Calculated properties

Task: estimate the Stillinger-Weber (force field) result for Hg2Zn4TeSSe4 (C2).
Answer: B0 64 GPa

Task: estimate the PBEsol result for K2NaOCl (P4/mbm, #127).
Answer: B0 25 GPa

Task: estimate the PBEsol result for Bi2PbZn (I-42d, #122).
Answer: B0 37 GPa

Task: estimate the PET-OMAD-S (machine-learned potential) result for TaMoN2 (P321).
Answer: B0 310 GPa